Computed values

Formula & System & Functional & Remark & Water coverage [H2O per nm²] \\
\hline
(-201) surface of θ (C2/m) Al2O3 & Δμ(H2O) of -1.0 eV w.r.t. an isolated water molecule at 0 K, minimum-energy termination located & r2SCAN+rVV10 & not checked against measurements & 9.7 \\
the (010) surface of polar orthorhombic (Pmn21) HfO2 & with water at a chemical potential of -1.0 eV from a free molecule's energy at 0 K, lowest termination found & r2SCAN+rVV10 & not checked against measurements & 3.9 \\